## Na2TaVS4 in P-6
MACE-MPA-0 (machine-learned potential) results
GH: 41.09 GPa
Young's modulus (Voigt–Reuss–Hill average): 100.6 GPa
maximum zone-centre vibrational frequency of the computational cell: 359.2 cm-1
energy relative to the P-6m2 ordering: 10.84 meV/atom
νH: 0.224
polycrystalline longitudinal sound velocity: 4.924 km/s

## Be8HfNb3 in Fmmm
PET-MAD-S 1.6 (machine-learned potential) results
GH: 100.7 GPa
Young's modulus (Voigt–Reuss–Hill average): 243.5 GPa
νH: 0.209
polycrystalline longitudinal sound velocity: 6.659 km/s
transverse sound velocity vt of the polycrystalline aggregate: 4.037 km/s
θD from elastic constants: 582.5 K

## Be2CuScTe4 in I-42m, fixed Be2CuGaTe4 cell
SevenNet-l3i5 (machine-learned potential) results
GH: 15.55 GPa
Young's modulus (Voigt–Reuss–Hill average): 42.85 GPa
stiffness matrix element C11: 70.46 GPa
stiffness matrix element C12: 51.24 GPa
stiffness matrix element C13: 52.40 GPa
stiffness matrix element C33: 72.31 GPa

## Ag3TeO3F3 in R3
GGA-PBEsol results
GH: 7.59 GPa
Young's modulus (Voigt–Reuss–Hill average): 21.61 GPa
stiffness matrix element C11: 99.73 GPa
stiffness matrix element C12: 88.57 GPa
stiffness matrix element C13: 39.77 GPa
stiffness matrix element C33: 33.04 GPa

## Pt in Fm-3m
MEAM (force field) results
GH: 66.23 GPa
Young's modulus (Voigt–Reuss–Hill average): 184.6 GPa
stiffness matrix element C11: 358.6 GPa
stiffness matrix element C12: 254.6 GPa
stiffness matrix element C44: 77.83 GPa
νH: 0.394
experiment: shear modulus = 61 GPa (fcc, commercial purity), Young's modulus = 172 GPa (fcc), C11 = 347 GPa (fcc), C12 = 251 GPa (cubic, single crystal, 298 K), C44 = 76 GPa (fcc), Poisson's ratio = 0.3961 (298 K, quasi-isotropic)

## Sr2AuO2I in R-3m
MACE-MPA-0 (machine-learned potential) results
GH: 14.75 GPa
Young's modulus (Voigt–Reuss–Hill average): 39.41 GPa
stiffness matrix element C11: 65.62 GPa
stiffness matrix element C12: 32.99 GPa
stiffness matrix element C13: 24.76 GPa
stiffness matrix element C33: 64.22 GPa

## BaHfNb2O8 in P-3m1
GGA-PBEsol results
GH: 22.71 GPa
Young's modulus (Voigt–Reuss–Hill average): 61.19 GPa
stiffness matrix element C11: 117.0 GPa
stiffness matrix element C12: 71.34 GPa
stiffness matrix element C13: 35.27 GPa

## Ba3AsClBr2 in P4/mmm, fixed Sr3AsClBr2 cell
DFT-LDA results
GH: 19.14 GPa
Young's modulus (Voigt–Reuss–Hill average): 52.31 GPa
stiffness matrix element C11: 165.4 GPa
stiffness matrix element C12: 16.92 GPa
stiffness matrix element C13: 14.66 GPa